First-principles data

crystal  case  theory  remark  Ga 2p3/2 binding energy shift relative to the substrate peak [eV]  ΔBE_initial(Ga 2p3/2) vs. substrate peak [eV]  final-state contribution to the Ga 2p3/2 core-level shift relative to the substrate peak [eV]
clean (010) surface of β-Ga2O3  surface Ga atom (bonded to 3 O, and to N of the adsorbate; 0.1 Å below the adsorbate-free surface's top heavy atom) beside intact adsorbed pyridine, adsorption density 0.73 nm⁻²  r2SCAN ΔSCF on r2SCAN+rVV10 geometries  its lab check passed, but had no case like this; the surface is metastable, as it has a lower form  -0.11  -0.05  -0.06